Task: estimate the RPBE//rev-vdW-DF2 result for O2* dissociation to 2 O* on acac/Ru(0001) at 1.9 acac/nm² (1.59 nm² cell, acac: acetylacetonate) (remark: no saddle, as the path falls straight to the products).
Answer: E_max(proposed path) − E(separately adsorbed products) 3.14 eV